When the (V<sub>N</sub>–As<sub>N</sub>) defect complex in alpha-gallium nitride (charge 0, spin 1/2, about Cs symmetry, nucleus: N with 4 Ga at 1.92 to 1.97 Å, 4.7 Å from the atom with the most spin) is calculated with DD-PBE0 on HSE06 geometries, the isotropic hyperfine parameter A<sub>iso</sub> of ¹⁴N is 29.2 MHz, the axial part b of the ¹⁴N hyperfine interaction (A∥ = a<sub>iso</sub> + 2b) is 3.79 MHz, the C<sub>Q</sub>(¹⁴N) is -0.15 MHz and the net spin within the atom's Voronoi cell is 0.080 electrons.